r²SCAN run on Hf2FeGa in P4/mmm finished: 5d-projected electron count per Hf site in the occupied bands = 3.1, normalized first moment of the occupied Hf 5d projected density of states about EF = -2.46 eV, 3d-projected electron count per Fe site in the occupied bands = 6.8, normalized first moment of the occupied Fe 3d projected density of states about EF = -2.00 eV, 4s-projected electron count per Ga site in the occupied bands = 1.1, normalized first moment of the occupied Ga 4s projected density of states about EF = -7.20 eV
r²SCAN run on rhombohedral YFeCo2 in R-3m finished: bulk elastic modulus = 127 GPa
r²SCAN run on tetragonal FeCo2Al3 in P4/mmm (remark: metallic, and in good metals electrons carry most of the heat) finished: ratio of bulk to shear moduli (K/G) = 1.38, longitudinal acoustic velocity = 7.23 km s⁻¹, S-wave velocity VS = 4.39 km s⁻¹, average speed of sound = 4.85 km s⁻¹, Debye characteristic temperature = 635 K, minimum lattice thermal conductivity κ_min = 1.7 W/(m·K)
r2SCAN+rVV10 run on monoclinic CsKCdBr4 in P2_1/m finished: hole effective mass along the b axis = 0.43 m₀, hole effective mass at 11° from [101] = 14 m₀, hole effective mass at 4° from [10−1] = 28 m₀